Calculated properties

Zn6SeSTe4 (space group C2, #5); LDA (remark: doubtful: it includes the strain energy of another functional's geometry); E_mix (ref. Zn3SeTe2 and Zn3STe2, both C222): 0.285 meV atom⁻¹